Within Ziman's formula (on r²SCAN's electron-phonon coupling, with PBEsol's spin-orbit correction), Pd5Ag3Au4 (P-4m2, No. 115) (spin-orbit: if heavy) is found to have a rise of the phonon-limited resistivity with temperature at 300 K in r2SCAN, with any correction for spin-orbit coupling of 0.350 % per K.
Within linear response in PBEsol, Ta4N5 (I4/m, No. 87) is found to have an electron-phonon coupling λ of 0.69.
Within r2SCAN, Ca2Mg2Cu6Zn9 (R-3m, No. 166) is found to have a volume of 15.4 Å³ per atom.
HgTi2O5 (P-1, No. 2) (gap: HSE06, wavelength: 589, thickness: 500) was studied in r2SCAN, where its theoretical Kane energy of the transition across the least direct gap equals 0.01 eV.
Sm6Bi2O7 (P-4m2) was studied in r²SCAN+rVV10, where its density equals 8.04 g/cm³, its energy above competing phases equals 63 meV/atom and its states at Fermi level equals 0.08 per eV per atom.
HgGa2SiAs4 (I-42m, No. 121) was studied in r2SCAN, where its magnetic moment equals 0.00 μB per atom.
Zr4Mo4Ge3C5 (P-3m1, No. 164) was studied in PBEsol, where its density equals 7.84 g/cm³, its energy above competing phases equals 36 meV/atom and its states at Fermi level equals 0.44 per eV per atom.
Within r2SCAN, BeB2S4 (I-4, No. 82) is found to have a volume of 14.2 Å³ per atom.
TiAuAl (F-43m) (temperature: 300, bands: hse06, carriers: electrons, doping: 19) was studied in AMSET without the carriers' screening of phonons (r²SCAN's bands fitted to HSE06's, with spin-orbit coupling), where its mobility of electrons at 300 K by AMSET equals 251 cm²/(V s), its mobility of electrons at 300 K by AMSET along the second-best axis equals 251 cm²/(V s), its share of polar phonons in the pure crystal's scattering of electrons at 300 K equals 96 %, its rate at which polar phonons scatter electrons in the pure crystal at 300 K equals 9.3 per ps, its mobility with 10¹⁹ electrons per cm³ at 300 K by AMSET equals 135 cm²/(V s) and its conductivity with 10¹⁹ electrons per cm³ at 300 K by AMSET equals 216 S/cm.
Within r²SCAN+rVV10, the (001) surface of KNaGa2Sb8 (Pmn21) is found to have a surface energy of 0.50 J/m².
Within HSE06, Y2Pt2O7 (Fd-3m) is found to have a magnetic moment of 0.00 μB per atom.
Within HSE06, Zr3TiNb4O12N4 (Cm) is found to have a theoretical band gap of 2.45 eV.